Simulation summary

Al₅InP₃Sb₃ in No. 156 by DFT (r2SCAN) (remark: doubtful: the gap is so narrow that the bands may be crossed or inverted) => calculated band gap 0.1 eV
cesium silver hafnium fluoride (CsAgHfF₆) in No. 149, +6.75% shear, axes [11̄00] and [112̄0] by DFT (r2SCAN) => lowest optical phonon at the zone centre (negative if imaginary) 21.58 cm⁻¹
barium yttrium fluoride (BaYF₅) in No. 123, -2.25% (001) biaxial strain, out-of-plane dimension fixed by HSE06+BSE => binding energy of the lowest direct exciton 1.174 eV, refractive index at 589 nm with excitons 1.700
ScLaGe₂O₇ in No. 5 by DFT (LDA) => calculated smallest direct gap 3.958 eV